DFT results

Formula; Symmetry; System; Functional; Result
MgCd2ZnSe4; R3m; -; MACE-MPA-0 (machine-learned potential); "GH 15.85 GPa; Hill-averaged Young's modulus 42.49 GPa; elastic constant C11 69.91 GPa; elastic constant C12 33.38 GPa; elastic constant C13 28.48 GPa; elastic constant C33 79.29 GPa"
Au3 Mg2 Sb1; P-3m1, no. 164; with the lattice vectors of Mg2Ir3Sb; r²SCAN; c-axis resistivity–mean free path product 11.12 10⁻¹⁶ Ω m²